DFT results

## amorphous In-Ga-Zn-O (In:Ga:Zn = 2:3:1), O atom (bonded to 2 Ga and 1 Zn; 2.85 Å from the defect) at an O vacancy (charge +2; the missing O was bonded to 1 In, 2 Ga and 1 Zn; nearest metals In at 2.0 Å, Ga at 2.0 Å, Zn at 2.2 Å, Ga at 2.4 Å and Ga at 3.4 Å)
r2SCAN results
remark: not checked against measurements; a learned potential made the glass; includes a lasting rearrangement of the glass; without the cell's charged background, about 0.2 eV higher per unit of positive charge; with the core hole its sign may differ
ΔE_B(O 1s, initial state) with respect to the pristine-film O average: -0.20 eV
ΔE_B(O 1s, initial state) with respect to the same site in the defect-free cell: -0.15 eV